BaSbTe₃ (P2₁2₁2₁), (010) surface / r2SCAN meta-GGA / ionization potential: 4.90 eV
As₂Se₃ (C2/m), (100) surface / r2SCAN+rVV10 / ionization potential: 5.29 eV
LiAl₂H₇ (C2/c), (100) surface / r2SCAN meta-GGA / ionization potential: 5.39 eV
BaCl₂ (P6̄2m), (101̄0) surface / r2SCAN+rVV10 / ionization potential: 7.17 eV
RbB₄CN₃ (P6̄m2), (0001) surface / r2SCAN+rVV10 / ionization potential: 1.14 eV
BaCu₂S₂ (P2₁/c), (100) surface / r2SCAN meta-GGA / ionization potential: 3.13 eV
KGaO₂ (I4̄2d), (101) surface / r2SCAN meta-GGA / ionization potential: 3.72 eV
Cu2MgSnS4 (Pmn21), (010) surface / r2SCAN+rVV10 / ionization potential: 5.30 eV
B₃Se (P3̄m1), (0001) surface / r2SCAN+rVV10 / ionization potential: 5.92 eV
AlBO₃ (C2/m), (201̄) surface / r2SCAN meta-GGA / ionization potential: 6.95 eV
HBO₂ (Pca2₁), (210) surface / r2SCAN+rVV10 / ionization potential: 8.54 eV
Tl2Sb2TeSeS2 (P-1), (100) surface / r2SCAN+rVV10 / ionization potential: 4.90 eV